DFT results

Task: estimate the vdW-DF-cx result for W₂TiSiC₄ (P3m1) (remark: doubtful: the average over energy may be far from the value at the Fermi level itself, and can even change the other way).
Answer: near-Fermi-level density of states (DOS, window half-width ≈ 0.4 eV) 0.418 states/eV per atom

Task: estimate the vdW-DF-cx result for a free-standing 2D crystal of titanium trisulfide (TiS₃) (Cmcm) (3 layers).
Answer: EA 5.2 eV

Task: estimate the HISS result for the (100) surface of Ba2CrO3F (P4/nmm) (7.9 Å film).
Answer: net spin moment 0.4 μB/atom

Task: estimate the GGA-PBEsol result for Bi₄S₃O₃ (Cc).
Answer: mean interatomic distance between oxygen and its 3 nearest neighbouring atoms 2.259 angstrom and mean interatomic distance between sulfur and its 3 nearest neighbouring atoms 2.812 angstrom